| Crystal | System | Theory | Remark | ¹³C isotropic hyperfine parameter a_iso [MHz] | Dipolar ¹³C hyperfine coupling constant T (A∥ = a_iso + 2T) [MHz] | Atomic spin population (Voronoi partitioning) [electrons] | Local s-channel spin population (PAW-sphere projection) [electrons] | p-projected spin magnetization within the atom's PAW sphere [electrons] |
|---|---|---|---|---|---|---|---|---|
| 4H-silicon carbide | defect pair of B incorporated on the C sublattice and interstitial C, 4H polytype, charge 0, spin 1/2, on the quasi-cubic site of C, about Cs symmetry, nucleus: C with 4 Si at 1.84 to 1.91 Å, 2.62 Å from the atom with the most spin, mean of 2 alike | HSE06 | this charge is never the stable one | 19.9 | 2.77 | 0.027 | 0.003 | 0.013 |